Simulation summary

At the r2SCAN meta-GGA level, tetragonal Y5ZnSe4 (I4/m) shows an unscreened free-carrier plasma energy ħω_p of 2.55 eV, a minimum unscreened ħω_p over polarizations of 2.47 eV, a lowest plasmon energy of 15.50 eV, a −ε1/ε2 at 633 nm of 0.11, a solar absorptance of an opaque sample of 54 % and a T_vis of a 10 nm film of 49 %. According to r2SCAN meta-GGA, Mn2FeSi (Pmmm) has an unscreened free-carrier plasma energy ħω_p of 2.44 eV, a minimum unscreened ħω_p over polarizations of 1.29 eV, a lowest plasmon energy of 19.26 eV, a solar absorptance of an opaque sample of 42 %, a T_vis of a 10 nm film of 17 % and a hyperbolic bandwidth of 0.00 eV. According to r2SCAN meta-GGA, tetragonal ordered Hf0.5Zr4.5Sn (P4/mmm) has an unscreened free-carrier plasma energy ħω_p of 2.72 eV, a minimum unscreened ħω_p over polarizations of 2.64 eV, a lowest plasmon energy of 16.23 eV, a −ε1/ε2 at 633 nm of 0.11, a solar absorptance of an opaque sample of 38 % and a T_vis of a 10 nm film of 24 %. According to r2SCAN meta-GGA, tetragonal ScHfZn (I4mm) has an unscreened free-carrier plasma energy ħω_p of 3.20 eV, a minimum unscreened ħω_p over polarizations of 2.01 eV, a lowest plasmon energy of 14.82 eV, a −ε1/ε2 at 633 nm of 0.03, a solar absorptance of an opaque sample of 44 % and a T_vis of a 10 nm film of 27 %.